Simulation summary

crystal; case; method; remark; result
Mg on Zr's site in a stack of monoclinic ZrO2(010) between TiN(001) electrodes with 5.5 more O per nm²; 3.2 Å from the electrode's outer plane at interface 1, in the monoclinic ZrO2, at a site bonded to 7 O, 9.2×10¹³ per cm²; LAK; one site in one model; "ΔN_Bader of the electrode due to the defect (positive for electrons gained) -0.89; net atomic charge of Mg from Bader analysis 1.77 e"
interstitial O in a stack of a-SiO2 between Mo(110) electrodes, O-enriched by 1.8 per nm²; 1.4 Å from the electrode's outer plane at interface 2, 8.9×10¹³ per cm²; LAK; one site in one model; "ΔN_Bader of the electrode due to the defect (positive for electrons gained) 0.29; net atomic charge of O from Bader analysis -1.53 e"
H on O's site in a stack of amorphous HfO2 and amorphous SiO2 between TiN(001) electrodes with 1.7 more O per nm²; 2.1 Å from the electrode's outer plane at interface 1 (with the amorphous HfO2), at a site bonded to 2 Hf + 1 Ti, 8.6×10¹³ per cm²; HSE06; one site in one model; "ΔN_Bader of the electrode due to the defect (positive for electrons gained) 0.48; net atomic charge of H from Bader analysis -0.65 e"
an O vacancy in a stack of monoclinic HfO2(010) between TiN(001) electrodes with 3.7 more O per nm²; 4.7 Å from the electrode's outer plane at interface 1, in the monoclinic HfO2, at a site bonded to 3 Hf, 9.4×10¹³ per cm²; LAK; one site in one model; ΔN_Bader of the electrode due to the defect (positive for electrons gained) 1.10
interstitial O in a stack of monoclinic HfO2(010) between Mo(110) electrodes with 5.6 more O per nm²; 1.3 Å from the electrode's outer plane at interface 1, 9.4×10¹³ per cm²; LAK; one site in one model; "ΔN_Bader of the electrode due to the defect (positive for electrons gained) -0.99; net atomic charge of O from Bader analysis -1.25 e"
O-vacancy defect in an electrode/orthorhombic Hf0.5Zr0.5O2/electrode sandwich (both electrodes TiN(111), extra O: 5.6 atoms nm⁻²); 3.8 Å from the electrode's outer plane at interface 2, in the orthorhombic Hf0.5Zr0.5O2, at a site bonded to 1 Hf + 2 Zr, 6.3×10¹³ per cm²; LAK; one site in one model; ΔN_Bader of the electrode due to the defect (positive for electrons gained) -0.01
N-for-O substitution in the amorphous Al2O3 layer of an Mo(110)-electrode stack; 4.9 Å from the electrode's outer plane at interface 1, in the amorphous Al2O3, at a site bonded to 3 Al, 8.9×10¹³ per cm²; LAK; "one site in one model; unstable Bader basins"; "ΔN_Bader of the electrode due to the defect (positive for electrons gained) 0.06; net atomic charge of N from Bader analysis -2.42 e"
Al on Hf's site in a stack of orthorhombic Hf0.5Zr0.5O2 between W(001) electrodes; 3.1 Å from the electrode's outer plane at interface 1, in the orthorhombic Hf0.5Zr0.5O2, at a site bonded to 6 O, 7.5×10¹³ per cm²; HSE06; one site in one model; "ΔN_Bader of the electrode due to the defect (positive for electrons gained) -0.37; net atomic charge of Al from Bader analysis 2.57 e"
C on O's site in a stack of amorphous SiO2 between W(110) electrodes with 1.8 more O per nm²; 1.2 Å from the electrode's outer plane at interface 1, at a site bonded to 1 Si + 2 W, 8.8×10¹³ per cm²; HSE06; one site in one model; "ΔN_Bader of the electrode due to the defect (positive for electrons gained) -0.48; net atomic charge of C from Bader analysis -1.89 e"
Y_Hf in the Ti3AlC(001)/m-HfO2(001)/Ti3AlC(001) stack; 2.9 Å from the electrode's outer plane at interface 1, at a site bonded to 6 O, 7.5×10¹³ per cm²; LAK; one site in one model; "ΔN_Bader of the electrode due to the defect (positive for electrons gained) -0.15; net atomic charge of Y from Bader analysis 2.21 e"
O vacancy in an W(110)/amorphous HfO2/W(110) stack with 6.2 more O per nm²; 5.7 Å from the electrode's outer plane at interface 1, in the amorphous HfO2, at a site bonded to 4 Hf, 8.8×10¹³ per cm²; HSE06; "one site in one model; includes another atom's leaving its site"; "ΔN_Bader of the electrode due to the defect (positive for electrons gained) 0.81; shortest Hf–Hf interatomic distance across the vacancy 3.64 Å"
oxygen vacancy defect in an amorphous HfO2 capacitor with top and bottom Ru(0001) electrodes; 2.2 Å from the electrode's outer plane at interface 1, at a site bonded to 3 Hf + 1 Ru, 10.5×10¹³ per cm²; r2SCAN; one site in one model; "ΔN_Bader of the electrode due to the defect (positive for electrons gained) 0.95; shortest Ru-Hf distance across the vacancy 3.15 Å"
an O vacancy in a stack of amorphous Ta2O5 between TiN(001) electrodes; 3.9 Å from the electrode's outer plane at interface 1, in the amorphous Ta2O5, at a site bonded to 2 Ta, 8.6×10¹³ per cm²; HSE06; one site in one model; "ΔN_Bader of the electrode due to the defect (positive for electrons gained) 0.00; shortest Ta–Ta interatomic distance across the vacancy 3.11 Å"
oxygen vacancy in a stack of a-Al2O3 between two TaN(001) electrodes; 2.1 Å from the electrode's outer plane at interface 2, at a site bonded to 3 Al + 1 Ta, 8.0×10¹³ per cm²; HSE06; "one site in one model; the defect moves or rebonds away from this site"; ΔN_Bader of the electrode due to the defect (positive for electrons gained) 1.28
interstitial H in a stack of amorphous HfO2 between TaN(001) electrodes; 2.1 Å from the electrode's outer plane at interface 1, 8.0×10¹³ per cm²; LAK; one site in one model; "ΔN_Bader of the electrode due to the defect (positive for electrons gained) -0.20; net atomic charge of H from Bader analysis -0.62 e"
substitutional La at the Si site in an amorphous SiO2 stack between Ru(0001) electrodes with 1.1 extra O/nm²; 2.8 Å from the electrode's outer plane at interface 1, at a site bonded to 4 O, 10.5×10¹³ per cm²; r2SCAN; "one site in one model; includes another atom's leaving its site"; "ΔN_Bader of the electrode due to the defect (positive for electrons gained) -0.28; shortest interatomic distance from the La atom to a bonded neighbor, O 2.19 Å; net atomic charge of La from Bader analysis 2.12 e"
O vacancy in an W(110)/amorphous Al2O3/W(110) stack with 6.2 more O per nm²; 7.9 Å from the electrode's outer plane at interface 2, in the amorphous Al2O3, at a site bonded to 3 Al, 8.8×10¹³ per cm²; HSE06; "one site in one model; unstable Bader basins"; ΔN_Bader of the electrode due to the defect (positive for electrons gained) 1.12
interstitial-type O defect in an electrode/dielectric/electrode stack of TaN(001) and amorphous SiO2 with 4.0 more O per square nanometre; 2.0 Å from the electrode's outer plane at interface 1, 8.0×10¹³ per cm²; LAK; one site in one model; "ΔN_Bader of the electrode due to the defect (positive for electrons gained) -1.02; net atomic charge of O from Bader analysis -1.44 e"
C_O substitution in the TiN(001)/amorphous Al2O3/TiN(001) sandwich containing 5.2 extra O per nm²; 2.0 Å from the electrode's outer plane at interface 1, at a site bonded to 2 Al + 1 Ti, 8.6×10¹³ per cm²; HSE06; one site in one model; "ΔN_Bader of the electrode due to the defect (positive for electrons gained) -0.19; net atomic charge of C from Bader analysis -1.68 e"
La substituting for Si in a stack of amorphous SiO2 sandwiched between TiN(001) electrodes, with 1.7 nm⁻² of excess O; 9.8 Å from the electrode's outer plane at interface 2, in the amorphous SiO2, at a site bonded to 4 O, 8.6×10¹³ per cm²; LAK; "one site in one model; includes another atom's leaving its site"; "ΔN_Bader of the electrode due to the defect (positive for electrons gained) -0.47; net atomic charge of La from Bader analysis 2.21 e"